Simulation summary

Q: What does DFT-HSE06 give for a neutral antimony-on-tellurium antisite defect (site 1 of 5) in Ge₃SbTe₅Tl (Cm, #8) (30 atoms per supercell, pure elements as reference) (remark: doubtful: it includes the strain energy of another functional's geometry)?
A: The formation energy is 0.99 eV.

Task: estimate the r2SCAN+D3(BJ) result for a neutral vanadium-on-molybdenum antisite defect (site 2 of 3) in Mo₃S₅Se₃V (P3m1, #156) (36 atoms per supercell, pure elements as reference).
Answer: formation energy 0.02 eV

Q: What does DFT-r2SCAN give for a neutral tantalum vacancy (next to 6 Ru and 8 Ta) in RuTa₂ (Cmcm, #63) (36-atom simulation cell, Ru-rich chemical potentials)?
A: The formation energy is 1.56 eV.

Q: What does SevenNet-l3i5 (machine-learned potential) give for a neutral tungsten vacancy (next to 9 Nb and 5 W) in Nb₄W₃ (P1, #1) (35-atom simulation cell, W-rich chemical potentials)?
A: The formation energy is 2.56 eV.